Calculations on Cl at a vacancy trap on the W sublattice of tungsten carbide (space group No. 187) with PBEsol on rescaled r2SCAN geometries (remark: not checked against measurements; the small cell strains the interstitial, raising its energy) yield a base-10 logarithm of the number of vacancies per host atom needed to bind half of the chlorine atoms at 100 °C of -90.4, a base-10 logarithm of the number of vacancies per host atom needed to bind half of the chlorine atoms at 400 °C of -50.3 and a base-10 logarithm of the number of vacancies per host atom needed to bind half of the chlorine atoms at 800 °C of -31.7.
With HSE06 ΔSCF on r2SCAN+rVV10 geometries, we obtain for a surface N atom (bonded to 3 Si, and to Si of the adsorbate; 1.5 Å below the adsorbate-free surface's top heavy atom) beside reacted Si2Cl6 (split into Cl4Si2 (on N and Si) and 2 × Cl (on Si)) on bare β-Si3N4(0001) (coverage 0.67 per nm²) (remark: its lab check passed, but had no case like this; the surface is metastable, as it has a lower form; other products may be lower) a N 1s BE (vs. E_vac of the adsorbate-free surface, one-point calibration to experiment) of 403.96 eV and a ΔEB(N 1s) relative to the substrate line of 1.30 eV.
With G0W0@ωB97X-D3(BJ)//ωB97X-D3(BJ), we obtain for gaseous Te(OMe) (name: methoxotellurium) (remark: not checked against measurements) an EB of occupied level 1 (numbered from the HOMO, degenerate levels grouped) of 8.2 eV, an EB of occupied level 2 (numbered from the HOMO, degenerate levels grouped) of 8.6 eV, an EB of occupied level 3 (numbered from the HOMO, degenerate levels grouped) of 9.1 eV, an EB of occupied level 4 (numbered from the HOMO, degenerate levels grouped) of 11.1 eV, an EB of occupied level 5 (numbered from the HOMO, degenerate levels grouped) of 11.8 eV and an EB of occupied level 6 (numbered from the HOMO, degenerate levels grouped) of 15.0 eV.
Calculations on an O atom (bonded to 4 Zn; 3.04 Å from the defect) at interstitial H (charge -1; as a hydroxyl; nearest metals Zn at 2.2 Å, Zn at 2.3 Å, Zn at 2.4 Å, Zn at 2.4 Å and Zn at 2.5 Å) in In-Zn-O in the amorphous phase (In:Zn at. ratio 1:5) with HSE06 on r2SCAN geometries (remark: such values missed their lab check; a learned potential made the glass; metals trap two of the electrons, and in HSE06 such forms are almost never as stable as charge +1; includes a lasting rearrangement of the glass) yield a ¹⁷O NMR quadrupolar coupling parameter C_Q of 1.94 MHz.
With harmonic transition-state theory on optB88-vdW//rev-vdW-DF2, we obtain for the Nb(CH₃)₃Cl₂* → Nb(CH₃)₃Cl* + Cl* step on Si-terminated NbSi₂(101̄2) at a N(CH₃)₂ precoverage of 3.3 nm⁻² (A = 1.53 nm²) (remark: the same calculation in rev-vdW-DF2 missed its lab check on clean surfaces' barriers; the surface itself rearranges; the search may have missed a lower arrangement of the layer; may be too fast, as any rise to the separated fragments isn't counted) a log10 of the reactive sticking coefficient at 300 °C, neglecting site blocking by the layer of -2.7.
With r2SCAN, we obtain for Os diffusion by exchange with a vacancy in palladium silicide (space group No. 189) (Pd-site substitutional–vacancy pair, vacancy also on the Pd site) an osmium Bader net charge in the minimum-energy state of -1.41 e, a magnetic moment of Os in the lowest-energy state of 0 μ_B, a defect-induced volume change upon relaxation, lowest-energy state of -5.4 Å^3, a closest Os-Si contact in the lowest-energy structure of 2.33 Å and a closest Os-Pd contact in the lowest-energy structure of 2.90 Å.
With r2SCAN+rVV10, we obtain for a Si atom (in C8H23OSb2Si2; bonded to 3 C and Sb; one of 2 alike) of the adsorbed product of the step O-Sb(OEt)2* + Sb(SiMe3)3 → O-Sb(OEt)(Sb(SiMe3)2)* + SiMe3(OEt) (earlier: Sb(OEt)3 binds at O-H and loses OEt as EtOH) on α-cristobalite SiO2(101) with 4.9 single silanols per nm² (coverage 0.61 per nm²) (remark: the product may have lower forms) a shortest Si–C bond of 1.87 Å, a d_max(Si–C) of 1.88 Å, a d(Si–Sb) of 2.59 Å and a perpendicular height above the outermost heavy atom of the adsorbate-free substrate of 2.8 Å.
Calculations on an O vacancy holding one H (charge 0; as H on metal; the missing O was bonded to 2 Ga and 1 Zn; nearest metals Ga at 1.8 Å, Ga at 2.0 Å, Zn at 2.4 Å, Ga at 3.6 Å and Ga at 3.6 Å) in Ga-Zn-O in the amorphous phase (Ga:Zn at. ratio 2:1) with LAK on r2SCAN geometries (remark: not checked against measurements; a learned potential made the glass; it may ionize in a larger cell; this form is never the stable one in HSE06) yield a standard deviation of the full EPR spectrum due to In, Ga and H hyperfine splittings of 171.8 mT, a square root of the second central moment of the full EPR spectrum due to In, Ga and H hyperfine interactions without the nucleus contributing most of 29.2 mT and a spin PR (fraction of the ~170-atom supercell) of 0.025.
With ωB97X-D3(BJ), we obtain for the gas-phase abstraction SiH2I2 + NH2 → SiHI2 + NH3 a N-H distance (new bond, second product) of 1.01 Å, a Mayer bond order (MBO) of the newly formed N–H bond in the second product of 1.00 and a Hirshfeld charge on N in the second product of -0.33 e.
Calculations on an O atom (bonded to 1 In, 1 Ga and 1 Zn; 3.60 Å from the defect) at interstitial H (charge -1; as a hydroxyl; nearest metals Ga at 2.4 Å, In at 2.5 Å, In at 2.8 Å, In at 3.0 Å and In at 3.6 Å) in amorphous indium gallium zinc oxide with an atomic ratio of In:Ga:Zn = 3:2:1 with LAK on r2SCAN geometries (remark: such values missed their lab check; a learned potential made the glass; it may ionize in a larger cell; metals trap two of the electrons, and in HSE06 such forms are almost never as stable as charge +1) yield a ¹⁷O NMR quadrupolar coupling parameter C_Q of 4.99 MHz.
Calculations on interstitial Fe in wurtzite BeO (space group P63mc) with r2SCAN (remark: a lower state may be missing) yield a local magnetic moment on the Fe atom in charge state +1, within its PAW sphere of 2.86 μ_B and a local magnetic moment on the Fe atom in charge state 0, within its PAW sphere of 2.13 μ_B.
With harmonic transition-state theory on optB88-vdW//rev-vdW-DF2, we obtain for the reaction AlH3(N(CH3)3)* → AlH3* + N(CH3)3* on Al/Sc-terminated Al3Sc(111) precovered with 3.0 (Cp) per nm² (A = 2.03 nm²) (remark: the same calculation in rev-vdW-DF2 missed its lab check on clean surfaces' barriers; may include a further rebuilding of the surface; no saddle was found on the path; may be too fast, as any rise to the separated fragments isn't counted) a log10 of the reactive sticking coefficient at 300 °C, neglecting site blocking by the layer of 0.0.
With PBE0-D3(BJ)//ωB97X-D3(BJ), we obtain for the gas-phase ion-pair formation e⁻ + SnH3(hmds) → SnH3⁻ + hmds⁺ (rearranged) + e⁻ (hmds: bis(trimethylsilyl)amido) (remark: not checked against measurements) a 0 K thermochemical threshold energy of 7.07 eV.
Calculations on a vanadium-on-Ge substitution in rutile germania (overall spin moment 1 μB when the defect charge is 0, 2 μB when it is -1) with HSE06 yield a transition level ε(0/−) measured from the VBM of 2.68 eV and a transition level ε(0/−) measured down from the CBM of 1.09 eV.
With RPBE + transition-state theory with a kT/h prefactor, we obtain for a N3≡Ga• dangling bond near the SiO₂/Al₀.₂₅Ga₀.₇₅N polar-face interfaces (0.6 Å into the Al0.25Ga0.75N from interface 1, the metal face, (0001), of Al0.25Ga0.75N against SiO2, total charge 0, reaction: Ga• + H2O → Ga-OH + H) (remark: one path at one site in one model; the released atom ends up bonded, not free; more than one step, with one saddle converged; not checked against measurements) a common logarithm of the forward rate coefficient in s⁻¹, with zero-point correction, at 125 °C of -3.2 and a common logarithm of the forward rate coefficient in s⁻¹, with zero-point correction, at 400 °C of 3.6.
With RPBE, we obtain for S replacing Al at the coincidence interface of RuAl(110) with O-terminated α-quartz SiO₂(0001) (1 solute per 1.26 nm², 10:6 surface unit cell match, twist angle 0°, SiO₂ strain 1.1% and -1%) (remark: the same calculation in r2SCAN missed its lab check; an idealized interface, with no sites tried inside the SiO2; the partner has distorted; the host has moments that may be an artifact; the interface was relaxed in a higher electronic state; the conductor would break within itself first; the fracture surfaces are metastable; the bare oxygen-rich face may have a lower form) an effect of solute on work of separation, per solute atom, Rice-Wang (positive = cohesion-enhancing, negative = embrittling), RuAl-side fracture surface carrying the solute of -0.98 eV.
With r2SCAN ΔSCF on r2SCAN+rVV10 geometries, we obtain for an O atom (in HO2; bonded to O, and to S of the surface) of reacted O3 (split into HO2 (with H from the slab, on S) and HOS (with SH from the slab, on Zn)) on zinc-blende ZnS(110) with as many H₂S as top-layer Zn, one in three dissociated to SH and H (θ = 0.82 nm⁻²) (remark: not checked against measurements; the surface is metastable, as it has a lower form; other products may be lower; less sure, as electrons probably drifted into a level that the hole pulls down) a ΔBE(O 1s) vs. O bonded to O in O₃(g) of -2.31 eV and an O 1s final-state shift with respect to O bound to O in gas-phase O₃ of -2.51 eV.
Calculations on aluminum-doped TiO₂ anatase (2 Al in place of titanium and 1 vacant oxygen site in 32 formula units) (lowest-energy configuration found, relaxed to zero stress, space group C2/m) with LDA (remark: not checked against measurements) yield a calculated electronic band gap of 2.2 eV.
Calculations on SiFI₂* → SiI₂* + F* on Si/Ti-terminated Ti₅Si₃(0001) with harmonic transition-state theory on r2SCAN+rVV10//rev-vdW-DF2 (remark: the same calculation in rev-vdW-DF2 missed its lab check on barriers; run without spin, with rev-vdW-DF2's change with spin added; the program warned about an electronic state; the saddle has no imaginary mode on a rigid slab; the barrier may be too low, as DFT didn't follow the whole path) yield a log10 of the rate constant of the forward reaction in s⁻¹ at 200 °C of 4.1, a log10 of the rate constant of the forward reaction in s⁻¹ at 300 °C of 5.6, a log10 of the rate constant of the forward reaction in s⁻¹ at 400 °C of 6.7 and a log10 of the backward rate constant in site⁻¹ s⁻¹ at 300 °C and unit coverages of -5.2.
Calculations on a N-on-O substitution in monoclinic zirconium dioxide (oxygen site having 4 zirconium neighbours, mean distance 2.21 Å, excess of spin-up over spin-down worth 1 μB at charge 0 and 0 μB at charge -1, charge 0 relaxed to a metastable form) with r2SCAN (remark: one charge is never the lowest (negative U); this method missed its lab check) yield a transition level ε(0/−) measured from the VBM of 0.76 eV and a transition level ε(0/−) measured down from the CBM of 3.39 eV.
Calculations on C on O's site next to Y on Hf's site in HfZrO4 (space group Pc) (polar orthorhombic phase, Hf and Zr in alternate (001) planes, charge 0, spin 1/2, on the O site with 2 Hf and 2 Zr at a mean 2.19 Å, about C1 symmetry, nucleus: Y with 7 O at 2.16 to 3.02 Å and 1 C at 2.61 Å, part of the defect, 2.61 Å from the atom with the most spin) with PBEsol on HSE06 geometries (remark: this charge is never the stable one; the isotropic part lacks core polarization) yield an A_iso(⁸⁹Y) of -8.55 MHz and an anisotropic ⁸⁹Y hyperfine parameter b (A∥ = a + 2b) of -2.74 MHz.
Calculations on the band of the symmetric N-C stretch of CH3 bonded to N (4 modes per cell) at the reacting site after the step Hf(NMe2)4 → Hf(NMe2)3* + NMe2* on bare Al(111) (1.1 nm² cell) with r2SCAN+rVV10 (remark: such values missed their lab check in r2SCAN+rVV10; the product may have lower forms) yield a harmonic wavenumber of the lowest mode in the band of 905 1/cm and a position of the band's highest-lying mode in the harmonic approximation of 982 1/cm.
Calculations on an O atom (bonded to 4 Zn; 1.65 Å from the defect) at interstitial H (charge +1; as a hydroxyl; nearest metals Ga at 2.4 Å, Zn at 2.6 Å, Zn at 2.6 Å, Ga at 2.6 Å and Zn at 2.7 Å) in amorphous Ga-Zn oxide (Ga:Zn = 1:1) with LAK on r2SCAN geometries (remark: such values missed their lab check; a learned potential made the glass) yield a ¹⁷O NMR quadrupolar coupling parameter C_Q of 2.34 MHz.
Calculations on a surface O atom (bonded to 2 Al, and to Al of the adsorbate; level with the adsorbate-free surface's top heavy atom; one of 3 alike) beside the adsorbed product of the step O-H* + (O)2AlEt* → (O)3Al* + C2H6 (earlier: AlEt3 monomer binds at O-H and loses Et as C2H6, then the grafted group loses Et as C2H6 to another O-H) on α-Al₂O₃ (0001) (hydroxylated, bridging OH: 15.3 nm⁻²) (θ = 0.73 nm⁻²) with r2SCAN ΔSCF on r2SCAN+rVV10 geometries (remark: its lab check passed, but had no case like this; the product may have lower forms) yield an O 1s BE (vs. E_vac of the adsorbate-free surface, one-point calibration to experiment) of 533.99 eV, a ΔEB(O 1s) relative to the substrate line of -0.25 eV, an O 1s XPS shift due to initial-state effects, measured from the substrate's own peak of -0.75 eV and a final-state component of the O 1s CLS (referenced to the substrate line) of 0.50 eV.
With PBEsol on HSE06 geometries, we obtain for a Ga–N defect pair (Ga_{Mg}–N_{O}) in magnesium oxide (charge -1, spin 1/2, about C4v symmetry, nucleus: O with 6 Mg at 2.08 to 2.14 Å, 4.91 Å from the atom with the most spin, mean of 4 alike) (remark: this charge is never the stable one) a ¹⁷O isotropic hyperfine coupling constant of -11.6 MHz, an anisotropic ¹⁷O hyperfine coupling constant b (A∥ = a + 2b) of -0.21 MHz, a CQ(¹⁷O) of 0.31 MHz and a net spin within the atom's Voronoi cell of 0.003 electrons.
With r2SCAN, we obtain for Ru diffusion along the Σ3(111)[11̄0] symmetric tilt GB in fcc Cu (remark: this method missed its lab check) an Em of the substitutional Ru–Cu vacancy pair along [11̄0] of 1.15 eV and an Em of the substitutional Ru–Cu vacancy pair along [112̄] of 1.15 eV.
Calculations on an F atom (in C5HF6O2; bonded to C; F-C 1.31 Å; one of 2 alike) of reacted hexafluoroacetylacetone (enol) (split into C5HF6O2 (on Ga and N) and H (on N)) on clean (101̄0) surface of GaN (θ = 1.01 nm⁻²) with PBEsol ΔSCF on r2SCAN+rVV10 geometries (remark: its lab check passed, but had no case like this; other products may be lower) yield a F 1s BE (vs. E_vac of the adsorbate-free surface, one-point calibration to experiment) of 693.60 eV.
With DD-r2SCAN, we obtain for Fe on Hf's site in HfSiO4 (space group I41/amd) (net spin 5 μB at charge -1 and 4 μB at charge -2) (remark: such values missed their lab check) a lattice relaxation energy in charge state -1, starting from the relaxed structure of charge state -2 of 0.98 eV, a Huang–Rhys factor in charge state -1, starting from the geometry of charge state -2 of 17, an effective vibrational energy ħΩ of the charge -1 state along the -1/-2 configuration coordinate of 48 meV, a lattice relaxation energy in charge state -2, starting from the relaxed structure of charge state -1 of 0.97 eV, a Huang–Rhys factor in charge state -2, starting from the geometry of charge state -1 of 17 and an effective vibrational energy ħΩ of the charge -2 state along the -1/-2 configuration coordinate of 47 meV.
With HSE06, we obtain for oxygen interstitial close to the amorphous ZrO₂/amorphous Al₂O₃ interface (0.2 Å into amorphous Al₂O₃ from interface 2, bonded to 1 Al + 1 O + 2 Zr at charge 0 and to 1 Al + 2 Zr at charge -2) (remark: one site in one model; not converged with the cell's size; this method missed its lab check) an effective U for charge state -1 of -0.67 eV.
Calculations on a Zn atom (bonded to 4 O; 3.66 Å from the defect) at an O vacancy with one H 3.6 Å away (charge -1; as H on metal; the missing O was bonded to 1 In, 2 Ga and 1 Zn; the metals nearest to the vacant site are Ga at 1.3 Å, In at 1.7 Å, Zn at 2.7 Å, Ga at 3.1 Å and Zn at 3.3 Å) in amorphous In-Ga-Zn oxide (In:Ga:Zn = 2:1:3) with r2SCAN (remark: not checked against measurements; a learned potential made the glass; metals trap two of the electrons, and in HSE06 such forms are almost never as stable as charge +1; without the cell's charged background, about 0.2 eV higher per unit of positive charge; with the core hole its sign may differ) yield an initial-state contribution to the Zn 1s binding energy shift from the average over Zn atoms in the defect-free film of 0.11 eV and an initial-state ΔBE(Zn 1s) vs. the same atom without the defect of -0.08 eV.
Calculations on a surface Ni atom (bonded to 5 Si, and to I of the adsorbate; level with the adsorbate-free surface's top heavy atom) beside intact adsorbed SiI4 on pristine NiSi(010) in the Pnma setting with b as the smallest lattice parameter (θ = 0.89 nm⁻²) with r2SCAN ΔSCF on r2SCAN+rVV10 geometries (remark: its lab check passed, but had no case like this; the thin slab distorts; the surface is metastable, as it has a lower form; partly dissociated, with a bond stretched by over 18%; at best metastable, as a reacted form is lower) yield a ΔEB(Ni 2p3/2) relative to the substrate line of -0.95 eV, a Ni 2p3/2 XPS shift due to initial-state effects, measured from the substrate's own peak of -0.77 eV and a final-state component of the Ni 2p3/2 CLS (referenced to the substrate line) of -0.18 eV.
Calculations on a Si–N defect pair (Si_{Al}–Nᵢ) in aluminum nitride (charge -1, spin 1/2, about C1 symmetry, nucleus: Al with 4 N at 1.89 to 1.93 Å, 2.7 Å from the atom with the most spin) with HSE06 (remark: this charge is never the stable one; the isotropic part lacks core polarization) yield a principal ²⁷Al hyperfine coupling of smallest magnitude of 7.75 MHz, a principal ²⁷Al hyperfine coupling of second-largest magnitude of -11.1 MHz and an aluminum-27 A-tensor principal value with the largest magnitude of -11.2 MHz.